First-principles data

Within r2SCAN+rVV10, NaLaNb4O12 (I4/mmm) is found to have a ΔHf of -3.04 eV per atom.
Within r2SCAN+rVV10, Mg2CdTe3 (Imm2) is found to have a ΔHf of -0.86 eV per atom.
Bi3OsTh4 (P2/c) was studied in r2SCAN+rVV10, where its ΔHf equals -0.69 eV per atom.
Within r2SCAN+D4, LaTa2SbO9 (Cmcm) is found to have a ΔHf of -2.90 eV per atom.
Within HSEsol, Se3TeZn4 (R3m) is found to have a ΔHf of -0.77 eV per atom.
Within r2SCAN, La6Mg23P (Fm-3m) is found to have a ΔHf of -0.25 eV per atom.
Within r2SCAN, Hf4N3 (I4/mmm) is found to have a ΔHf of -1.62 eV per atom.
Within r2SCAN, N2Ti3 (Immm) is found to have a ΔHf of -1.67 eV per atom.